Al–I bond cleavage in adsorbed Al(CH3CH(CH2)CH3)I to give adsorbed Al(CH3CH(CH2)CH3) and I on Al/Sc-terminated Al3Sc(111) / rev-vdW-DF2 (remark: this method missed its lab check) / forward activation barrier from the adsorbed reactant: 0.08 eV
cleavage of the Sn–O bond by HCl in water for the Sn(OH)3-OSn(OH)3 cluster model of SnO2, 1 M pre-complexed etchant, +3 explicit H2O, new metal-ligand bond forms first / r²SCAN-D4/SMD//B3LYP-D4 (remark: this method missed its lab check; the metal has fewer neighbors than in many solids, so may react far more easily than its film; the metal may hold too few waters; ωB97M-V's barriers on metals are below measured ones; forms with a further bridge, which can be much lower, were left out) / activation free energy at 25 °C (largest rise from the reactants or any earlier minimum): 46.4 kJ/mol / log10 k (Eyring, per bond, k in s⁻¹, 25 °C, 1 M preassociated etchant): 4.7
the aqueous cleavage of the Hf-O bond of Hf(OH)3-OY(OH)2(H2O) (a cluster model of doped or mixed HfO2) by HF with H3O⁺, 3 further explicit waters, etchant at 1 mol/L, its parts already together, a path on which the metal first binds the new group / ωB97M-V/SMD//B3LYP-D4 (remark: this method missed its lab check; the metal has fewer neighbors than in many solids, so may react far more easily than its film; the metal may hold too few waters; ωB97M-V's barriers on metals are below measured ones; forms with a further bridge, which can be much lower, were left out) / activation free energy at 25 °C (largest rise from the reactants or any earlier minimum): 49.4 kJ/mol / log10 k (Eyring, per bond, k in s⁻¹, 25 °C, 1 M preassociated etchant): 4.1
Ru(0001) (clean surface), reaction Ru(EtCp)2 → C14H17Ru* + H* (by C-H scission; Ru(EtCp)2 = bis(ethylcyclopentadienyl)ruthenium) at a full inhibitor layer of pivalic acid (bound by tBuCOOH → C5H9O2* + ½ H2; 3.8 per nm²), surface cell area 1.57 nm² / r²SCAN+rVV10 (remark: not checked against measurements; the inhibitors move aside, over an unknown barrier) / ΔEr for forming the adsorbed products from the non-interacting reactants: -0.14 eV
β-Si3N4(0001) with 6.0 OH and 6.0 NH per nm², etch step (*N)2SiF2 + H2O(g) → (*N)SiF2(OH) + *NH (H2O breaking the Si-N back bond; once the site has reacted with 1 HF; the site also has a dative bond to *NH2), 1.50 nm² cell / rev-vdW-DF2//r²SCAN+rVV10 (remark: not checked against measurements; other bonds change too; the surface is metastable, as it has a lower form) / net energy change from non-interacting reactants to product at the preferred site among those tested: -1.34 eV
Cl segregant at the O-terminated Rh(111)/SiO2(0001) coincidence interface (SiO2 as α-quartz), areal solute density 1/0.81 nm⁻², commensurate 13:4 surface cells, θ = 13.9°, ε(SiO2) = -1.5%, -1.5% / r²SCAN (remark: not checked against measurements; an idealized interface, with no sites tried inside the SiO2; a lower, rearranged form isn't counted) / segregation energy at the most stable site, relative to a substitutional site in bulk Rh (negative = favorable segregation): -3.00 eV
Rh(CH3)Cl2* on Al/Rh-terminated RhAl(110) / optB88-vdW//rev-vdW-DF2 (remark: the same calculation in rev-vdW-DF2 missed its lab check) / E_f (vs. Rh(s), CH4(g), HCl(g), H2(g)): -0.95 eV
gallium nitride, point defect Si_i / r²SCAN / Bader charge of the Si atom in charge state +4: 3.15 e / Bader charge of the Si atom in charge state +2: 3.00 e / Bader charge of the Si atom in charge state 0: 0.90 e
V_O defect in amorphous In-Ga-Zn oxide, In/Ga/Zn = 10/1/1 / HSE06 + transition-state theory with r²SCAN prefactors (remark: a learned potential made the glass; not checked against measurements) / standard deviation across samples of the Arrhenius activation energy of defect diffusion, charge state +2, 100 to 400 °C: 0.11 eV
alpha-quartz silica, nearest-neighbor S_O–C_Si pair, defect charge +1, C1 point symmetry / r²SCAN / mean separation of the defect's carbon atom from 3 neighbouring oxygen atoms: 1.284 Å / net spin magnetic moment: 1 Bohr magnetons
aqueous [AuBr4]⁻ ion, singlet, square-planar structure / B3LYP-D4/C-PCM with 12 explicit outer waters / mean length of the Au–Br bonds: 2.487 Å / nHB donated to outer-shell waters: 0.00 / no. of H-bonds accepted from outer H₂O: 4
the bcc W(110) / 7 Cl atoms per nm² / fcc Cu(111) junction, listed from the bottom up, matched at 14:18 surface cells, strained by up to 1.3%, each crystal's close-packed rows turned from the last one's by 6° / r²SCAN (remark: an idealized interface) / mean Bader partial charge of Cl in the interlayer: -0.59 e / smallest distance between an chlorine atom and any copper atom: 2.23 Å / smallest distance between an chlorine atom and any tungsten atom: 2.37 Å
one F atom replacing one O atom in amorphous In-Ga-Zn oxide (In:Ga:Zn atomic ratio 3:1:2), O site with original O–In bond lengths of 2.10, 2.18, 2.21 and 2.27 Å, EF at the CBM, referenced to ½F2 and ½O2 / HSE06 (relaxed in HSE06) (remark: a learned potential made the glass; not checked against measurements; one site in one model) / ΔEf (charge +1): -1.20 eV
cleavage by aqueous HF of the Hf–N bond in a Hf(OH)3-NH2 cluster modeling the oxidized surface of hafnium nitride, microsolvated by 3 extra waters, 1 mol/L etchant, metal binds the entering ligand first / ωB97M-V/C-PCM//B3LYP-D4 (remark: this method missed its lab check; includes the metal's uptake of water; the metal may hold too few waters) / ΔG of the reactant complex vs. separated reactants (25 °C): -168.7 kJ/mol / Gibbs free energy change at 25 °C from the separated reactants to transition state 1 (Hf-F bond-forming step): -126.5 kJ/mol / ΔG of the intermediate vs. separated reactants (bond intact, new ligand other than H2O on the metal, 25 °C): -217.6 kJ/mol / ΔG of TS2 vs. separated reactants (Hf–N cleavage, 25 °C): -148.7 kJ/mol / ΔG of the product complex vs. separated reactants (25 °C): -206.1 kJ/mol
(0001) slab in vacuum with 2 cation layers cleaved from bulk wurtzite AlN (space group P6_3mc), 2×2 cell, with 3 × (OH⁻ added on the positive face and H⁺ added on the negative face) per 33 Å² cell, faces named by its polarization as cut / PBEsol on r²SCAN+rVV10 geometries (remark: not checked against measurements; the film left that phase as it relaxed, and what it became depends on the search; the phase may yet survive in DFT; rough, as the bare film leaves this phase) / H2O adsorption energy per pair of charges placed on the faces, relative to the clean slab (negative if exothermic): -2.249 eV
YPd (Cmcm), r2SCAN structure, axes a < c < b / HSE / G/A (ballistic) across (111): 0.659 ×10¹⁵ S/m²
*IrCl(CO)3 + *Zn → *Ir(CO)3 + *ZnCl on Ir(111) / RPBE//rev-vdW-DF2 (remark: this method puts whole depositions too far uphill) / reaction energy relative to isolated adsorbed species, without coadsorbate interactions: -1.06 eV
Si-O scission by OH⁻(aq) in Si(OH)3-OAl(OH)2(H2O) (Al silicate cluster), 3 additional explicit H₂O, etchant at 1 mol L⁻¹, alternative pathway (associative) rather than the lowest found / r²SCAN-D4/SMD//B3LYP-D4 (remark: this method missed its lab check; the metal has fewer neighbors than in many solids, so may react far more easily than its film; the metal may hold too few waters; forms with a further bridge, which can be much lower, were left out) / activation free energy at 25 °C (largest rise from the reactants or any earlier minimum): 103.5 kJ/mol
cubic yttrium oxide (Ia-3, No. 206), point defect As_i, best-case growth conditions for incorporation, μ_As = 0 eV with the elemental standard state as zero / r²SCAN with HSE06 band edges (remark: a lower state may be missing; an unsure finite-size correction; not checked against measurements) / defect formation energy of the +5 charge state for EF at the valence band edge: -5.50 eV / defect formation energy of the +4 charge state for EF at the valence band edge: -4.32 eV / defect formation energy of the +3 charge state for EF at the valence band edge: -3.96 eV
SiO2/Si(001) (model 3), Si atom (bonded to 1 H at 1.49 Å, 1 O at 1.62 Å and 2 Si at 2.30 to 2.32 Å; bonded to the added H; 2.6 Å into the Si from the interface) at a regular Si-Si bond with added 2 H (charge 0; 0.6 Å into the Si from the interface) in a stack / HSE06 ΔSCF (remark: atoms' shifts narrowly missed their lab check; one small model of the interface; atoms move off their sites; a lower structure may be missing; the frozen core made Si's shifts 12% too large in test molecules) / Si 2p binding energy shift with respect to the same atom without the defect: 0.26 eV
polar orthorhombic (space group No. 29) ZrO2 co-substituted with La (6.25% of cation sites) and Si (3.12% of cation sites) plus compensating O-site vacancies (1.56% of O sites), zero stress, single Zr29La2SiO63 SQS, single domain, axis 1 ∥ long axis, axis 3 ∥ P (fluorite reference) / r²SCAN+rVV10 / frozen-ion piezoelectric constant e33: 0.55 C m⁻² / internal-strain contribution to the piezoelectric constant e33: -2.04 C m⁻² / unrelaxed-ion elastic constant C33: 420 GPa
4H-SiC(0001), with one OH on each top Si atom, ordered monolayer of the aminosilane C22H49NSi (O-H* + R-SiMe2(NMe2) → O-SiMe2R* + HNMe2, R = octadecyl), 3.05 molecules per nm², 1 per cell / rev-vdW-DF2 (remark: this kind of calculation missed its lab check; on the hexagonally stacked one of this polytype's two terraces) / d_SAM (top uncoated-surface atom to top adsorbate atom, excl. H): 16.5 Å
Mo native oxide, modeled as a-MoO3 with 4.1 OH/nm², reaction O-H* + Hf(OtBu)4 → O-Hf(OtBu)3* + tBuOH (Hf(OtBu)4 = tetrakis(tert-butoxo)hafnium), surface cell area 1.46 nm² / optB88-vdW//r²SCAN+rVV10 (remark: not checked against measurements; a structure isn't fully relaxed; one patch of a glass that a learned potential made) / reaction energy between isolated reactants and isolated products: -1.36 eV
SiCl* + H* → HCl* + Si* step on the Si-terminated (110) facet of Mo3Si / harmonic transition-state theory on rev-vdW-DF2 (remark: this method missed its lab check on barriers; only an estimate, as no saddle converged) / log10(kf/s⁻¹) at 200 °C, per site at unit coverages: 2.9 / log10(kf/s⁻¹) at 300 °C, per site at unit coverages: 4.9 / log10(kf/s⁻¹) at 400 °C, per site at unit coverages: 6.2 / log10 of the backward rate constant in site⁻¹ s⁻¹ at 300 °C and unit coverages: 9.9
H interstitial in 1:4:1 (In:Ga:Zn) amorphous In-Ga-Zn oxide, EF at CBM, ½H2 as reference state, 174-atom structure no. 7 / HISS (remark: a learned potential made the glass; the activation energy is too high, to judge by measurements) / E_form,min + E_mig (long-range), charge +1: 0.95 eV
pre-reactive complex for gas-phase ligand exchange between MoCl5 and SiH3N(CH3)2 to give Mo(N(CH3)2)Cl4 and SiH3Cl, total electron spin 1/2 / r²SCAN-D4//ωB97X-D3(BJ) (remark: not checked against measurements) / enthalpy relative to the separated reactants at 298 K: -63.8 kJ/mol
free-standing rock-salt (Fm-3m) MgO(100) slab with 8 cation layers, (2×2) surface cell of 35 Å², 2 H2O adsorbed per side / r²SCAN+rVV10 (remark: not checked against measurements) / surface stress component parallel to the 5.92 Å lattice vector (positive = tensile): 2.70 N/m / surface stress component perpendicular to the 5.92 Å axis (positive in tension): 2.23 N/m / shear surface stress abs(f12) (axis 1 along the 5.92 Å lattice vector): 0.00 N/m
molybdenum phosphide (P-6m2, No. 187), Cu hopping between interstitial positions / r²SCAN (remark: not checked against measurements) / migration energy along [001]: 2.07 eV / migration energy for three-dimensional diffusion: 2.71 eV / solution energy at the highest saddle point, relative to bulk Cu: 5.31 eV
clean, 2×1-reconstructed (001) face of silicon, band of the scissor of NH2 bonded to Si (one mode per cell) at the reacting site after the step NH3(g) → NH2* + H* (at the two atoms of one dimer (bare Si and bare Si)), 2.4 nm² surface cell / GGA-PBEsol (remark: the product may have lower forms) / harmonic wavenumber: 1486 cm-1
clean a-InGaZnO4 slab, surface Zn atom (bonded to 3 O, and to C of the adsorbate; 1.5 Å below the adsorbate-free surface's top heavy atom) beside intact adsorbed MgCp2, θ = 0.86 nm⁻² / HSE06 ΔSCF on r²SCAN+rVV10 geometries (remark: its lab check passed, but had no case like this; one small patch, and a learned potential made the glass; partly dissociated, with a bond stretched by over 18%; its calibration, in a metal, may not carry over; at best metastable, as a reacted form is lower) / binding energy Eb of the zinc 2p3/2 level with respect to the vacuum level of the surface without adsorbates (calibrated to one measured line): 1027.48 eV
m-hafnium oxide, Ti hopping between interstitial positions, path: the lowest for long-range travel along one line, charge +2 / r²SCAN (remark: a change of spin could lower the barrier; a doubtful electronic state; not checked against measurements) / migration energy Em at ΔV/V0 = -1.5% (hydrostatic): 3.067 eV / migration energy Em at ΔV/V0 = +1.5% (hydrostatic): 2.654 eV / hopping barrier for (001) biaxial strain of -2%: 2.934 eV / hopping barrier for (001) biaxial strain of +2%: 2.677 eV / migration energy at -1% strain under uniaxial stress along [100]: 2.961 eV / migration energy at +1% strain under uniaxial stress along [100]: 2.755 eV
polar orthorhombic (space group No. 29) HfO2 co-substituted with La (3.12% of cation sites) and Al (3.12% of cation sites) plus compensating O-site vacancies (1.56% of O sites), zero stress, single Hf30LaAlO63 SQS, single domain, axis 1 ∥ long axis, axis 3 ∥ P (fluorite reference) / r²SCAN+rVV10 (remark: not checked against measurements) / stiffness coefficient C44: 95 GPa / stiffness coefficient C55: 91 GPa / stiffness coefficient C66: 127 GPa